Simulation summary

compound  symmetry  system  theory  remark  result
B1 barium monoxide  -  shear strain of +4.5% between the [001] and [110] directions  DFT (r2SCAN)  -  lowest optical-branch frequency at the BZ center (negative for an imaginary mode) 101.8 cm⁻¹
tetragonal WTi  P4/nmm  -  HSE12s  -  volume per atom 16.3 Å³/atom
NaMoAl2F6  Fm-3m  -  DFT (r2SCAN)  without LO-TO splitting  highest-frequency Γ mode without LO–TO splitting 541 cm⁻¹
monoclinic InB₃P₂As₂  Cm  -  DFT-PBEsol  -  ΔE_f 0.02 eV atom⁻¹